Computed values

Within r2SCAN ΔSCF on r2SCAN+rVV10 geometries, a C atom (bonded to 3 H and Ga; one of 3 alike) of intact adsorbed GaMe3 on OH-terminated MgO(111) with a bridging OH density of 13.1 nm⁻² (coverage 1.09 per nm²) (remark: not checked against measurements) is found to have a C 1s core-level shift relative to C bonded to 3 H and Ga in gas-phase GaMe3 of -2.73 eV, a ground-state (initial-state) contribution to the C 1s CLS relative to C bonded to 3 H and Ga in gas-phase GaMe3 of -1.83 eV and a C 1s CLS final-state contribution (ref. C bonded to 3 H and Ga, gaseous TMGa) of -0.90 eV.

A C atom (in a molecule with no bond to the surface; bonded to 3 H and N) of intact adsorbed HNEtMe on amorphous SiO2 with 4.1 OH per nm² (coverage 0.69 per nm²) was studied in PBEsol ΔSCF on r2SCAN+rVV10 geometries (remark: not checked against measurements; one small patch, and a learned potential made the glass; the surface is metastable, as it has a lower form; at best metastable, as a reacted form is lower), where its core-level C 1s binding-energy shift (relative to C bonded to 3 H and N in gaseous HNEtMe) equals 0.04 eV.

A C atom (bonded to H and 2 C; one of 3 alike) of intact adsorbed pyridine on a-Al2O3 with OH coverage of 7.2 nm⁻² (coverage 0.90 per nm²) was studied in HSE06 ΔSCF on r2SCAN+rVV10 geometries (remark: not checked against measurements; one small patch, and a learned potential made the glass; the surface is metastable, as it has a lower form), where its C 1s core-level shift relative to C bonded to H and 2 C in gas-phase pyridine, averaged over 3 such atoms equals 0.25 eV.

Within r2SCAN ΔSCF on r2SCAN+rVV10 geometries, a C atom (in C2H6N; bonded to 3 H and N; C-N 1.47 Å) of the adsorbed product of the step Ti(NMe2)4 → Ti(NMe2)3* + NMe2* on Ru(0001) with a quarter monolayer of atomic oxygen adsorbed at hcp hollows in a (2×2) arrangement (coverage 0.99 per nm²) (remark: not checked against measurements; the product may have lower forms) is found to have a core-level C 1s binding-energy shift (relative to C bonded to 3 H and N in gaseous Ti(NMe2)4, a mean over 8 such atoms, after adding the adsorbate-free surface's work function) of -0.33 eV, an initial-state part of the C 1s shift (relative to C bonded to 3 H and N in gaseous Ti(NMe2)4, a mean over 8 such atoms, after adding the adsorbate-free surface's work function) of 2.00 eV and a final-state (screening) part of the C 1s shift (relative to C bonded to 3 H and N in gaseous Ti(NMe2)4, a mean over 8 such atoms, after adding the adsorbate-free surface's work function) of -2.33 eV.

Within r2SCAN ΔSCF on r2SCAN+rVV10 geometries, a C atom (in C9H17N2Zr; bonded to 3 H and N; one of 4 alike) of the adsorbed product of the step Si-H* + ZrCp(NMe2)3 → Si-Zr(C5H5)(NMe2)2* + HNMe2 on Si(100)-(2×1), with one H on each dimer atom (coverage 0.85 per nm²) (remark: not checked against measurements; the product may have lower forms) is found to have a shift in C 1s binding energy from that of C bonded to 3 H and N in tris(dimethylamido)cyclopentadienylzirconium vapour of -0.25 eV, an initial-state part of the C 1s shift (relative to C bonded to 3 H and N in gaseous ZrCp(NMe2)3) of 0.97 eV and a C 1s CLS, final-state part, vs. C bonded to 3 H and N in ZrCp(NMe2)3(g) of -1.22 eV.

Within HSE06 ΔSCF on r2SCAN+rVV10 geometries, a C atom (bonded to H, 2 C and Hf; one of 5 alike) of intact adsorbed HfCp(NMe2)3 on bare monoclinic HfO2(001) (coverage 0.95 per nm²) (remark: not checked against measurements; the surface is metastable, as it has a lower form; partly dissociated, with a bond stretched by over 18%; a bond of the surface opens) is found to have a C 1s core-level shift with respect to C bound to H, 2 C and Hf in gas-phase CpHf(NMe2)3 of -0.35 eV.

Within r2SCAN ΔSCF on r2SCAN+rVV10 geometries, a C atom (bonded to 3 H and C) of intact adsorbed EtOH on AlN(0001), with three F for every four top Al atoms (coverage 1.00 per nm²) (remark: not checked against measurements; the slab has an unscreened polarization field; a bond of the surface opens) is found to have a C 1s XPS binding-energy shift relative to C bonded to 3 H and C in ethanol vapor of -0.02 eV, an initial-state part of the C 1s shift (relative to C bonded to 3 H and C in gaseous EtOH) of 0.93 eV and a final-state (screening) part of the C 1s shift (relative to C bonded to 3 H and C in gaseous EtOH) of -0.95 eV.

A C atom (in C5H7O2; bonded to H and 2 C) of reacted acetylacetone (enol) (split into C5H7O2 (on Zn) and H (on O)) on fluorinated wurtzite ZnO(10-10), with 11.9 F per nm² (coverage 0.75 per nm²) was studied in HSE06 ΔSCF on r2SCAN+rVV10 geometries (remark: not checked against measurements; the surface is metastable, as it has a lower form; other products may be lower), where its C 1s core-electron binding energy shift (ΔCEBE) from the C whose bonded neighbours are H and 2 C in gas-phase H(acac) equals 0.41 eV.

Within PBEsol ΔSCF on r2SCAN+rVV10 geometries, a C atom (bonded to 3 H and N; C-N 1.46 Å) of intact adsorbed Zr(NMe2)4 on clean monoclinic ZrO2(-111) surface (coverage 0.75 per nm²) (remark: not checked against measurements; at best metastable, as a reacted form is lower) is found to have a C 1s core-level binding-energy shift relative to C bonded to 3 H and N in gaseous Zr(NMe2)4, averaged over 8 such atoms of -0.25 eV.

A C atom (bonded to H and 2 C, and to Si of the surface) of intact adsorbed HfCp(NMe2)3 on bare β-Si3N4(0001) (coverage 0.67 per nm²) was studied in HSE06 ΔSCF on r2SCAN+rVV10 geometries (remark: not checked against measurements; the surface is metastable, as it has a lower form; partly dissociated, with a bond stretched by over 18%; at best metastable, as a reacted form is lower), where its C 1s core-level shift with respect to C bound to H, 2 C and Hf in gas-phase CpHf(NMe2)3 equals -0.03 eV.

A C atom (bonded to H and 2 C; C-C 1.36 to 1.48 Å) of intact adsorbed Pt(MeCp)Me3 on bare (100)-oriented germanium surface with asymmetric dimers in a primitive (2×2) pattern (coverage 0.78 per nm²) was studied in HSE06 ΔSCF on r2SCAN+rVV10 geometries (remark: not checked against measurements; partly dissociated, with a bond stretched by over 18%; at best metastable, as a reacted form is lower; less sure, as electrons probably drifted into a level that the hole pulls down), where its core-level C 1s binding-energy shift (relative to C bonded to H, 2 C and Pt in gaseous Pt(MeCp)Me3, 1.43, 1.43 and 2.33 Å from its heavy neighbours) equals -1.16 eV.

A C atom (bonded to 1 H at 1.11 Å and 3 Si at 1.84 to 1.88 Å; bonded to the added H; 1.1 Å into the 4H-SiC from the interface at the C face (000-1) of 4H-SiC) at interstitial H (charge -1; 2.1 Å into the 4H-SiC from the interface at the C face (000-1) of 4H-SiC) in a stack of nitrided SiO2 on the polar faces of 4H-SiC was studied in r2SCAN ΔSCF on HSE06 geometries (remark: atoms' shifts narrowly missed their lab check; one small model of the interface), where its C 1s XPS peak shift toward higher binding energy relative to the mean line inside defect-free 4H-SiC equals -0.50 eV.

A C atom (in C2H6Al; bonded to 3 H and Al; C-Al 1.99 Å) of the adsorbed product of the step O-H* + AlMe3 → O-AlMe2* + CH4 on (010)-oriented β-Ga2O3 with a hydroxylated surface (terminal OH: 5.8 × 10¹⁴ cm⁻², bridging OH: 5.8 × 10¹⁴ cm⁻²) (coverage 0.73 per nm²) was studied in HSE06 ΔSCF on r2SCAN+rVV10 geometries (remark: not checked against measurements; the product may have lower forms), where its ΔBE(C 1s) vs. C bonded to 3 H and Al in AlMe3(g) equals -1.51 eV.

Within HSE06 ΔSCF on r2SCAN+rVV10 geometries, a C atom (bonded to 2 N, and to Ti of the surface) of intact adsorbed 1,3-dimethylimidazol-2-ylidene on hydroxylated anatase TiO2(001), with 4.7 terminal OH per nm² (coverage 0.78 per nm²) (remark: not checked against measurements; the real surface's full reconstruction is left out; at best metastable, as a reacted form is lower) is found to have a chemical shift of the C 1s binding energy relative to C bonded to 2 N in gaseous IMe of 1.03 eV.

A C atom (in CH3; bonded to 3 H, and to Si of the surface) of reacted AlMe2Cl (split into CH3AlCl2 (with Cl from the slab, on Cl) and CH3 (on Si)) on chlorine-passivated Si0.5Ge0.5(100)-2×1 surface (one Cl on each dimer atom) (coverage 0.82 per nm²) was studied in r2SCAN ΔSCF on r2SCAN+rVV10 geometries (remark: not checked against measurements; one random arrangement of the alloy; other products may be lower), where its C 1s binding energy shift relative to C bonded to 3 H and Al in gas-phase AlMe2Cl equals -0.92 eV, its initial-state C 1s CLS vs. C bonded to 3 H and Al in gas-phase AlMe2Cl equals 1.18 eV and its screening (final-state) component of the C 1s XPS shift relative to C bonded to 3 H and Al in free Me2AlCl molecules equals -2.10 eV.

A C atom (bonded to O and Ni) of intact adsorbed Ni(CO)4 on clean Cu(111) surface (coverage 1.14 per nm²) was studied in RPBE ΔSCF on r2SCAN+rVV10 geometries (remark: not checked against measurements), where its C 1s CLS with the bare substrate's work function added, vs. gaseous Ni(CO)4 (C site bonded to O and Ni) equals -2.63 eV.